Simulation summary

Y2ScN3 (space group P-3m1), start: r²SCAN, carriers: electrons
functional: G0W0 from r²SCAN
electron mass by G0W0, in the lightest direction: 0.24 mₑ
electron mass by G0W0, in the heaviest direction: 0.25 mₑ
density-of-states mass of the electrons by G0W0: 0.67 mₑ
assured density-of-states mass of the electrons by G0W0: 0.67 mₑ
complexity factor of the electrons by G0W0: 4.6
assured complexity factor of the electrons by G0W0: 4.6